formula & symmetry & theory & hole effective mass mh* harmonically averaged over directions [mₑ] \\
\hline
orthorhombic InGaSeTe & Ima2 & LDA & 0.304 \\